Computed values

At the ωB97M-V//ωB97X-D3(BJ) level, the gas-phase dissociative ionization e⁻ + AsMe2(NCO) → AsMe(NCO) + CH3⁺ + 2 e⁻ (remark: not checked against measurements) shows a thermochemical threshold energy at 0 K of 12.45 eV.

According to PBE0-D3(BJ)//ωB97X-D3(BJ), the gas-phase dissociative electron attachment e⁻ + ZrEt4 → ZrEt3⁻ + C2H5 (remark: not checked against measurements) has a thermochemical threshold energy at 0 K of 2.46 eV.